Calculated properties

Q: What does rev-vdW-DF2 give for rhombohedral AlIn<sub>3</sub>Se<sub>6</sub> (R3) (+0.75% biaxial strain in the (0001) plane)?
A: The average DOS within approximately ±0.2 eV of the Fermi level is 0.132 states/eV per atom.

Q: What does rVV10 give for trigonal SnHfS<sub>2</sub>Te<sub>2</sub> (P3m1) (+1% uniaxial strain along [11-20])?
A: The average DOS within approximately ±0.2 eV of the Fermi level is 0.298 states/eV per atom, the E<sub>strained</sub> − E<sub>unstrained</sub> is 0.405 meV per atom and the tension-positive uniaxial stress is 0.473 GPa.

Q: What does PBEsol give for hexagonal ZnY<sub>2</sub>C (P6<sub>3</sub>/mmc)?
A: The average DOS within approximately ±0.2 eV of the Fermi level is 0.982 states/eV per atom, the shear modulus (VRH average) is 16.35 GPa, the VRH-averaged elastic modulus E is 45.45 GPa, the elastic stiffness c11 is 119.7 GPa, the elastic stiffness c12 is 48.31 GPa and the elastic stiffness c13 is 57.17 GPa.

Task: estimate the PBEsol result for cubic CrMo<sub>3</sub> (Pm-3n).
Answer: average DOS within approximately ±0.2 eV of the Fermi level 0.648 states/eV per atom, shear modulus (VRH average) 114.9 GPa, VRH-averaged elastic modulus E 302.6 GPa, elastic stiffness c11 538.3 GPa, elastic stiffness c12 143.8 GPa and elastic stiffness c44 78.76 GPa

Task: estimate the r2SCAN+SOC result for cubic Cu<sub>4</sub>ZrMg (F-43m).
Answer: average DOS within approximately ±0.2 eV of the Fermi level 0.404 states/eV per atom

Task: estimate the HSE06 result for orthorhombic MoWSiGe<sub>3</sub> (Amm2).
Answer: average DOS within approximately ±0.2 eV of the Fermi level 0.066 states/eV per atom

Q: What does WC give for orthorhombic Ga<sub>3</sub>NiMg<sub>2</sub> (Pmm2)?
A: The average DOS within approximately ±0.2 eV of the Fermi level is 0.345 states/eV per atom.

Q: What does WC give for Ru4NiAu (P4/mmm)?
A: The average DOS within approximately ±0.2 eV of the Fermi level is 1.234 states/eV per atom, the spin polarization near the Fermi level is -2.49 % and the largest on-site spin moment is 0.198 μ_B.

Task: estimate the vdW-DF-C09 result for monoclinic NiPtS<sub>4</sub> (P2/m) (remark: doubtful: it relaxed to a cell whose proportions differ from the given one's by over 8%).
Answer: average DOS within approximately ±0.2 eV of the Fermi level 0.401 states/eV per atom

Q: What does HSE06 give for hexagonal ZnP<sub>2</sub> (P6<sub>3</sub>/mmc) (on the lattice of HgP2) (remark: doubtful: it relaxed to a cell whose proportions differ from the given one's by over 8%)?
A: The average DOS within approximately ±0.2 eV of the Fermi level is 0.076 states/eV per atom.

Q: What does r2SCAN+SOC give for cubic InAgSc<sub>2</sub> (Fm-3m)?
A: The average DOS within approximately ±0.2 eV of the Fermi level is 0.739 states/eV per atom and the mean carrier speed at the Fermi energy is 2.781 10⁵ m/s.

Task: estimate the SOGGA result for Ta3Nb3Pt2 (Pmm2).
Answer: average DOS within approximately ±0.2 eV of the Fermi level 1.168 states/eV per atom

Task: estimate the LDA result for orthorhombic NiNb<sub>5</sub> (Cmmm) (at 10 GPa).
Answer: average DOS within approximately ±0.2 eV of the Fermi level 0.948 states/eV per atom

Task: estimate the HSE06 result for tetragonal LaIrGe<sub>2</sub>Sn (I4mm).
Answer: average DOS within approximately ±0.2 eV of the Fermi level 0.279 states/eV per atom, shear modulus (VRH average) 46.53 GPa, VRH-averaged elastic modulus E 122.0 GPa, elastic stiffness c11 190.4 GPa, elastic stiffness c12 65.49 GPa and elastic stiffness c13 70.57 GPa

Q: What does PBEsol give for ZrAuIn2 (P4/mmm)?
A: The average DOS within approximately ±0.2 eV of the Fermi level is 0.407 states/eV per atom, the mean carrier speed at the Fermi energy is 5.845 10⁵ m/s, the shear modulus (VRH average) is 49.62 GPa, the VRH-averaged elastic modulus E is 129.7 GPa, the elastic stiffness c11 is 163.4 GPa and the elastic stiffness c12 is 90.02 GPa.

Q: What does LDA give for A15 PtV<sub>3</sub> (Pm-3n) (+1.6% biaxial strain in the (001) plane)?
A: The average DOS within approximately ±0.2 eV of the Fermi level is 1.418 states/eV per atom, the E<sub>strained</sub> − E<sub>unstrained</sub> is 9.799 meV per atom and the ⟨σ<sub>∥</sub>⟩ (tension positive) is 7.334 GPa.

Task: estimate the N12 result for trigonal CdZn<sub>2</sub>S<sub>2</sub>Se (P3m1).
Answer: average DOS within approximately ±0.2 eV of the Fermi level 0.133 states/eV per atom

Task: estimate the r2SCAN result for hexagonal GaBaGe (P-6m2).
Answer: average DOS within approximately ±0.2 eV of the Fermi level 0.424 states/eV per atom, mean carrier speed at the Fermi energy 5.861 10⁵ m/s, Drude plasma energy ħω_p averaged over directions 3.843 eV, in-plane Drude plasma frequency 4.405 eV, c-axis Drude plasma frequency 2.345 eV and ⟨ρλ⟩ (orientational average) 21.04 10⁻¹⁶ Ω m²

Q: What does AM05 give for hexagonal Al<sub>3</sub>Cu<sub>2</sub>Sc (P6/mmm)?
A: The average DOS within approximately ±0.2 eV of the Fermi level is 0.291 states/eV per atom.

Task: estimate the r2SCAN+rVV10 result for monoclinic Pt<sub>3</sub>GeSi<sub>2</sub> (Cm) (on the lattice of Pt3PdSi2).
Answer: average DOS within approximately ±0.2 eV of the Fermi level 0.338 states/eV per atom

Q: What does r2SCAN give for orthorhombic PtLa<sub>2</sub>Si<sub>3</sub> (Imm2)?
A: The average DOS within approximately ±0.2 eV of the Fermi level is 0.390 states/eV per atom.

Task: estimate the PBEsol result for cubic Ag<sub>2</sub>LiSi (Fm-3m).
Answer: average DOS within approximately ±0.2 eV of the Fermi level 0.237 states/eV per atom and mean carrier speed at the Fermi energy 11.13 10⁵ m/s

Task: estimate the PBEsol+SOC result for rhombohedral AgNi<sub>2</sub>Ru (R-3m).
Answer: average DOS within approximately ±0.2 eV of the Fermi level 1.190 states/eV per atom

Task: estimate the LAK result for trigonal RhLiTe<sub>2</sub> (P-3m1).
Answer: average DOS within approximately ±0.2 eV of the Fermi level 0.171 states/eV per atom and mean carrier speed at the Fermi energy 2.882 10⁵ m/s

Q: What does r2SCAN+SOC give for orthorhombic Mo<sub>3</sub>Ti<sub>2</sub>Nb (Amm2)?
A: The average DOS within approximately ±0.2 eV of the Fermi level is 1.183 states/eV per atom.

Q: What does SOGGA give for tetragonal Cu<sub>3</sub>Co<sub>4</sub>Ti (I4/mmm) (on the lattice of TiCo4Al3)?
A: The average DOS within approximately ±0.2 eV of the Fermi level is 1.077 states/eV per atom, the spin polarization near the Fermi level is -73.96 % and the largest on-site spin moment is 0.897 μ_B.

Q: What does PBEsol give for cubic ZrN (-2.4% biaxial strain in the (111) plane, other dimensions held)?
A: The average DOS within approximately ±0.2 eV of the Fermi level is 0.306 states/eV per atom, the mean carrier speed at the Fermi energy is 10.61 10⁵ m/s, the E<sub>strained</sub> − E<sub>unstrained</sub> is 27.05 meV per atom and the ⟨σ<sub>∥</sub>⟩ (tension positive) is -16.32 GPa.

Q: What does HSE06 give for B2 MnNi (Pm-3m) (-0.8% uniaxial strain along [110])?
A: The average DOS within approximately ±0.2 eV of the Fermi level is 0.133 states/eV per atom, the spin polarization near the Fermi level is 100 %, the largest on-site spin moment is 4.068 μ_B, the E<sub>strained</sub> − E<sub>unstrained</sub> is 0.323 meV per atom and the tension-positive uniaxial stress is -1.416 GPa.

Q: What does LDA give for rhombohedral Nb<sub>2</sub>B (R-3m)?
A: The average DOS within approximately ±0.2 eV of the Fermi level is 1.012 states/eV per atom.

Task: estimate the r2SCAN-L result for Zr2CoNi (P21/m) (at 8 GPa).
Answer: average DOS within approximately ±0.2 eV of the Fermi level 0.798 states/eV per atom

Task: estimate the HSE06 result for tetragonal Ni<sub>2</sub>LiP<sub>2</sub> (I4/mmm) (+4.5% biaxial strain in the (001) plane, other dimensions held).
Answer: average DOS within approximately ±0.2 eV of the Fermi level 0.372 states/eV per atom, E<sub>strained</sub> − E<sub>unstrained</sub> 40.19 meV per atom and ⟨σ<sub>∥</sub>⟩ (tension positive) 10.16 GPa

Task: estimate the LDA result for cubic InAuLi<sub>2</sub> (F-43m).
Answer: average DOS within approximately ±0.2 eV of the Fermi level 0.295 states/eV per atom and mean carrier speed at the Fermi energy 10.78 10⁵ m/s